Computed values

Task: estimate the DFT-r2SCAN result for Pt2Ge in P63/mmc.
Answer: volume 16 Å³ per atom